compound, symmetry, method, net magnetic moment μ [Bohr magnetons per atom]
PbICl, Pnma, HSEsol, 0.00